Calculated properties

Compound  Symmetry  Case  observed  Functional  Remark  Result
anti-CdCl2-type cesium oxide  -  (11-20) slab, 4.1 Å film  Cs2O (R-3m): electron affinity 0.6 eV (n-type)  DFT (PBEsol)  -  EA 1.23 eV
rhombohedral InSbSe3  R3m  -  -  r2SCAN+D4  -  CBM effective mass 0.18 m0
monoclinic PdNiAuAg  Cm  substitutional Cu impurity at the Pd site, 25% Cu  -  DFT (PBE)  -  total spin moment per cell 0.996 μ_B; largest single-site spin moment (m_max) 0.292 μ_B
monoclinic MoCrO5S  Pm  sheet, 2 layers  -  r2SCAN+rVV10  doubtful  cleavage energy Ecl 0.27 J m⁻²
Hf3Ge2  P4/mbm  Zr substituting for Hf (4-fold site), 1 in 18  -  DFT (PBEsol)  doubtful: it includes the strain energy of another functional's geometry  substitutional energy -0.16 eV
orthorhombic tantalum pentoxide  Cmmm  (010) slab, 19.5 Å film  -  PET-MAD-S 1.6 (machine-learned potential)  -  surface energy per unit area 0.77 J m⁻²
rhombohedral Li2TaNbO6  R3  neutral vacant Li site (site 1 of 2), 40-atom cell, from the pure elements  -  DFT (PBEsol)  doubtful: it includes the strain energy of another functional's geometry  formation energy E_f 5.18 eV
triclinic BiSbS3  P-1  -  -  PBE+D3(BJ)  -  lattice constant a 3.943 Å; length of lattice vector b 6.903 Å; lattice constant c 9.394 Å
rhombohedral GaTaC2  R3m  (11-20) slab, 8.6 Å film  -  PBE0@PBE  -  computed direct band gap 2.126 eV
rocksalt lithium chloride  -  (110) slab, 14.6 Å film  -  PBE+D3(BJ)  -  EA 1.60 eV
orthorhombic BaIn2Al2  Imm2  (010) slab, 7.1 Å film  -  PET-OMAD-S (machine-learned potential)  -  surface energy per unit area 0.64 J m⁻²
monoclinic W2MoS6  Cm  sheet, 2 layers  -  rVV10  -  computed direct band gap 1.605 eV